With PBE+D3, we obtain for rutile-type F2Mg (under biaxial strain of -0.8% in the (001) plane) a mean clamped-ion dielectric constant of 2.008. In experiments on unstrained F2Mg (rutile, P42/mnm), the electronic permittivity is 1.9.
Calculations on NaCu3O2 [R-3m] with PBEsol+D3(BJ) yield a mean clamped-ion dielectric constant of 6.066.
With PBE+D3(BJ), we obtain for FeOCl-type INZr (remark: doubtful) a mean clamped-ion dielectric constant of 6.687 and a directionally averaged long-wavelength refractive index of 2.586.
Calculations on zincblende CGe [F-43m] (under biaxial strain of +2% in the (001) plane) with PBEsol yield a mean clamped-ion dielectric constant of 8.165, a directionally averaged long-wavelength refractive index of 2.857 and an optical anisotropy Δn (ne − no) of -0.051.
Calculations on AlN (under biaxial strain of -0.8% in the (10-10) plane) with LDA yield a mean clamped-ion dielectric constant of 4.511. Experiment gives unstrained AlN (P63mc) an electronic permittivity of 4.6.
Calculations on TiO2 [Fd-3m] (+1.5% biaxial strain in the (001) plane) with PBE yield a mean clamped-ion dielectric constant of 3.182, a directionally averaged long-wavelength refractive index of 1.784 and an optical anisotropy Δn (ne − no) of -0.039. As measured, unstrained TiO2 (anatase, I41/amd) has a refractive index of 2.52 (mean index). As measured, unstrained TiO2 (rutile, P42/mnm) has an electronic permittivity of 7.37 (weighted mean over directions) and a size of the birefringence of 0.287 (mean value).
With PBEsol, we obtain for PdPt3Sn4Ti4 [P-43m] (at the lattice parameters of Ti4PdPt3Ge4) (remark: doubtful) a mean clamped-ion dielectric constant of 18.90 and a directionally averaged long-wavelength refractive index of 4.348.
Calculations on MgMoO6Sr2 [I4/m] with PBE yield a mean clamped-ion dielectric constant of 4.781, a directionally averaged long-wavelength refractive index of 2.187 and an optical anisotropy Δn (ne − no) of 0.011.
With PBE, we obtain for AlBN2 [P3m1] (-2.4% biaxial strain in the (0001) plane) a mean clamped-ion dielectric constant of 4.912.
Calculations on AlBNP [P-6m2] (+4.5% shear deformation between [1-100] and [11-20]) with PBE+D3(BJ) (remark: doubtful) yield a mean clamped-ion dielectric constant of 11.27.
Calculations on CoAlO3 [R-3] (at 3 GPa) with PBEsol (remark: doubtful) yield a mean clamped-ion dielectric constant of 7.896 and a directionally averaged long-wavelength refractive index of 2.810.
Calculations on beta-NaS [P63/mmc] (under biaxial strain of +1% in the (0001) plane) with PBEsol (remark: doubtful) yield a mean clamped-ion dielectric constant of 4.294 and a directionally averaged long-wavelength refractive index of 2.072.